Computed values

An O atom (bonded to H and S) of intact adsorbed MeSO3H on pristine cobalt (0001) substrate (coverage 1.19 × 10¹⁴ cm⁻²) was studied in PBEsol ΔSCF on r2SCAN+rVV10 geometries (remark: its lab check passed, but had no case like this; at best metastable, as a reacted form is lower), where its O 1s BE (vs. E_F, one-point calibration to experiment) equals 533.06 eV.